With HSE06 on r2SCAN geometries, we obtain for amorphous TeO$_{2}$ with one added Co atom (charge +2, Fermi level at mid-gap, mean over cells' lowest sites) (remark: not checked against measurements; a learned potential made the glass) a solution energy (against a free Co atom) of -4.82 eV.